According to r²SCAN, a magnesium substitutional on platinum in Cu3Au-type VPt$_3$ (with 4.17% magnesium) has a density of states within about 0.4 eV of the Fermi level of 0.798 states/eV per atom, a spin polarisation near the Fermi level of 68.46 % and a largest spin moment on one atom of 1.831 μB. According to r²SCAN, a neutral Co vacancy in CoFe (space group P-6m2) (36-atom cell) has a density of states within about 0.4 eV of the Fermi level of 0.926 states/eV per atom, a spin polarisation near the Fermi level of -71.68 %, a net spin moment of the cell of 79.48 μB and a largest spin moment on one atom of 2.797 μB. At the SCAN+rVV10 level, Y5Rh2Sn (space group Fmmm) shows a density of states within about 0.4 eV of the Fermi level of 0.894 states/eV per atom. According to optB88-vdW, a neutral titanium vacancy defect (site 2 of 2) in Ti$_3$Nb$_3$Ir$_2$ (space group #25) (supercell size: 32 atoms) has a density of states within about 0.4 eV of the Fermi level of 0.949 states/eV per atom. According to r2SCAN+rVV10, an aluminum substitutional on nickel in trinickel nitride (space group #182) (1 out of 18) has a density of states within about 0.4 eV of the Fermi level of 0.545 states/eV per atom. At the LDA level, Re substituting for W in W2B (space group I4/mcm) (1 in 16) shows a density of states within about 0.4 eV of the Fermi level of 0.563 states/eV per atom. At the r²SCAN level, an iron substitutional on palladium (site 4 of 4) in Zr$_2$Pd$_9$Zn (space group #123) (1 out of 36) shows a density of states within about 0.4 eV of the Fermi level of 0.365 states/eV per atom, a spin polarisation near the Fermi level of -9.13 %, a net spin moment of the cell of 4.054 μB and a largest spin moment on one atom of 3.335 μB. According to PBEsol, a tin substitutional on silicon in YAuSi (space group #194) (1 out of 8) has a density of states within about 0.4 eV of the Fermi level of 0.464 states/eV per atom. According to HSE12s, Pb substituting for Ag in PtAg (space group Pmmn) (1 in 16) has a density of states within about 0.4 eV of the Fermi level of 0.343 states/eV per atom. At the PBEsol level, a calcium substitutional on magnesium (next to 12 Mg) in Mg$_7$Au (space group #225) (1 out of 56) (remark: doubtful) shows a density of states within about 0.4 eV of the Fermi level of 0.476 states/eV per atom. According to r2SCAN+SOC, a phosphorus substitutional on tellurium (site 1 of 2) in Y$_6$ZnTe$_3$S$_2$ (space group #12) (1 out of 9) has a density of states within about 0.4 eV of the Fermi level of 0.381 states/eV per atom. According to HSE06, a neutral tin antisite on the indium site (site 3 of 4) in In$_9$Sn$_2$Bi (space group #123) (supercell size: 24 atoms) has a density of states within about 0.4 eV of the Fermi level of 0.453 states/eV per atom. According to BEEF-vdW, a neutral platinum antisite on the palladium site in ScPtPd$_2$ (space group #123) (supercell size: 32 atoms) has a density of states within about 0.4 eV of the Fermi level of 0.686 states/eV per atom. At the HISS level, a neutral In vacancy in Ca3InO (space group Pm-3m) (35-atom cell) shows a density of states within about 0.4 eV of the Fermi level of 0.351 states/eV per atom. At the TM level, In$_5$Ga$_2$As$_2$Sb$_5$ (space group #160) shows a density of states within about 0.4 eV of the Fermi level of 0.060 states/eV per atom. According to r²SCAN, Ga$_7$Al$_3$ (space group #2) has a density of states within about 0.4 eV of the Fermi level of 0.366 states/eV per atom.